{"formula": "GaN with Si3N4 films on its polar faces", "case": "N dangling bond (backed by two Si) (charge -1; 3.2 Å into the amorphous Si3N4 from the interface at the Ga face (0001) of GaN; nearest its centre are N at 0.0 Å, Si at 1.7 Å and Si at 1.7 Å) in a stack", "xc": "PBEsol on HSE06 geometries", "remark": "atoms' shifts narrowly missed their lab check; one small model of the interface; the defect has rebonded away from its first site", "initial-state N 1s BE with the defect minus that without it, for one atom 0.0 Å from the defect center [eV]": -0.55, "initial-state contribution to the defect-induced Si 2p binding-energy shift ΔE_B, averaged over 2 atoms at a distance of 1.7 Å from the defect center [eV]": -0.41, "initial-state Si 2p BE with the defect minus that without it, for one atom 1.8 Å from the defect center [eV]": -0.77, "initial-state contribution to the defect-induced N 1s binding-energy shift ΔE_B, averaged over 2 atoms at a distance of 2.4 Å from the defect center [eV]": -0.66, "initial-state N 1s BE with the defect minus that without it, for one atom 2.8 Å from the defect center [eV]": -0.32, "defect-induced N 1s core-level binding energy shift (initial-state approximation, single atom at 2.9 Å from the defect centre, lower-valued of 2 groups there) [eV]": -0.41}
{"formula": "cubic scandium sesquioxide", "case": "Ce_Sc, lattice site of multiplicity 8 and Wyckoff letter a, bonded to 6 O, bond lengths averaging 2.12 Å", "xc": "HSE", "nearest-neighbor Ce-O distance (charge state +1) [Å]": 2.21, "off-center displacement of Ce (charge state +1) [Å]": 0.00, "nearest-neighbor Ce-O distance (charge state 0) [Å]": 2.32, "off-center displacement of Ce (charge state 0) [Å]": 0.00}
{"formula": "Si(111), with one H on each top Si atom", "case": "one impact of a neutral 25 eV Ar atom, incident along the normal, aimed at a point 0.1 Å from the highest Si atom, on a line that passes 0.10 Å from H 1.5 Å above the top and 0.10 Å from Si at the top, slab at 0 K", "xc": "r2SCAN molecular dynamics", "remark": "one trajectory, not a mean", "largest depth attained by Ar along the inward normal from the uppermost host atom (negative above it) [Å]": 0.03, "minimum projectile–H distance along the trajectory [Å]": 1.27, "minimum projectile–Si distance along the trajectory [Å]": 1.97, "maximum Si recoil energy in the slab [eV]": 6.61, "maximum H recoil energy in the slab [eV]": 7.01}
{"formula": "reactant complex of the gas-phase protolysis Al(CH3CH(CH3)O)(CH3)2 + CH3C(O)OH → Al(CH3C(O)O)(CH3)2 + CH3CH(CH3)OH", "case": "singlet spin state", "xc": "ωB97X-D3(BJ)", "entropy difference ΔS vs. free reactants (298 K, 1 bar) [J/(mol K)]": -175.0, "Hirshfeld group charge Q of the atoms originating from the first reactant [e]": -0.24}
{"formula": "amorphous indium gallium zinc oxide with an atomic ratio of In:Ga:Zn = 2:1:3", "case": "O atom (bonded to 1 In and 3 Zn; 3.05 Å from the defect) at an O vacancy holding one H (charge -1; as H on metal; the missing O was bonded to 1 In and 3 Zn; nearest metals Zn at 2.0 Å, Zn at 2.2 Å, In at 2.2 Å, Zn at 2.4 Å and Zn at 3.2 Å)", "xc": "r²SCAN", "remark": "not checked against measurements; a learned potential made the glass; it may ionize in a larger cell; metals trap two of the electrons, and in HSE06 such forms are almost never as stable as charge +1; without the cell's charged background, about 0.2 eV higher per unit of positive charge; with the core hole its sign may differ", "O 1s XPS binding energy shift (initial-state approximation) referenced to the mean of all O sites in the defect-free film [eV]": -0.15, "change in the atom's initial-state O 1s binding energy on introducing the defect [eV]": 0.15}
{"formula": "beta-trisilicon tetranitride", "case": "C_N-C_Si associate, ground-state configuration in each charge state", "xc": "HSE", "remark": "not checked against measurements", "(-1/-3) charge transition level above the VBM at -1.5% hydrostatic volume change [eV]": 4.798, "(-1/-3) charge transition level above the VBM at +1.5% hydrostatic volume change [eV]": 4.636, "Fermi level above E_V at which the stable charge state changes between -1 and -3, with -2% biaxial strain in the (001) plane [eV]": 4.701, "(-1/-3) charge transition level above the VBM at -1% strain under uniaxial stress along [100], most favorable defect orientation [eV]": 4.706, "(-1/-3) charge transition level above the VBM at +1% strain under uniaxial stress along [100], most favorable defect orientation [eV]": 4.700}
{"formula": "clean GaP(110) slab", "case": "etch step (*P)2(*PCl)GaCl → the surface without it + GaCl(g) (GaCl leaving; once the site has reacted with 1 Cl2), surface area of 1.25 nm² per cell", "xc": "rev-vdW-DF2//r2SCAN+rVV10", "remark": "not checked against measurements", "ΔE_r for forming the separated products [eV]": 2.41, "product desorption energy [eV]": 0.99}
{"formula": "B-diniobium pentoxide", "case": "Fe_i", "xc": "r2SCAN with HSE06 band edges", "remark": "a lower state may be missing; a further charge may be stable", "most positive thermodynamically stable charge state [e]": 5, "lowest value of q among the stable charge states [e]": 0.00}
{"formula": "α-quartz silicon(IV) oxide", "case": "Tc_Si, charge 0, spin 1/2, about C2 symmetry, nucleus: O with 2 Si at 1.61 to 1.62 Å, 3.44 Å from the atom with the most spin, mean of 2 alike", "xc": "PBEsol on HSE06 geometries", "remark": "the ground state is unsure", "Fermi contact hyperfine coupling a_iso of ¹⁷O [MHz]": -0.80, "¹⁷O anisotropic HFCC A_aniso (A∥ = A_iso + 2A_aniso) [MHz]": -0.34, "quadrupolar coupling constant χ of oxygen-17 [MHz]": -5.06, "Voronoi atomic spin population ρ [electrons]": 0.001}
{"formula": "amorphous In-Zn oxide (In:Zn = 1:1)", "case": "O atom (neighbours Zn at 1.92 Å (which has 4 O), Zn at 2.01 Å (4 O), In at 2.22 Å (5 O), In at 2.27 Å (6 O)), defect-free, quenched sample 7, 1 eV broadening, energy scale calibrated to ZnO's measured peak", "xc": "LAK with a full core hole on r2SCAN geometries", "remark": "such values missed their lab check; a learned potential made the glass", "O K-edge XANES onset energy at σ = 0.25 Mb [eV]": 531.49, "O K-edge absorption centroid position in the 528–548 eV window [eV]": 538.29, "photon energy of the 1st of 3 absorption maxima at the oxygen K edge [eV]": 534.2, "O K-edge absorption peak energy (2nd of 3 peaks) [eV]": 536.8, "O K-edge absorption peak energy (3rd of 3 peaks) [eV]": 541.1}
{"formula": "transition state for the gas-phase protolysis reaction ZnH(C2H5) + H2 → ZnH2 + C2H6", "case": "on the S = 0 spin surface", "xc": "ωB97X-D3(BJ)", "H-C distance (forming bond) [Å]": 1.53, "Mayer bond order of the developing hydrogen–carbon bond": 0.26}
{"formula": "cubic boron monoarsenide", "sg": "F-43m", "case": "Fe_i, net charge: +1, number of unpaired electrons: 3", "xc": "PBEsol (partly with r2SCAN force constants) + T-matrix", "remark": "not checked against measurements; leaves out scattering by the defect's spin or reorientation; rough, as its electronic state depends on the k-points; sensitive to a small gap between the defect's levels", "lowest resonant phonon-scattering frequency, sharp or broad, from the scattering phase shifts [THz]": 3.8}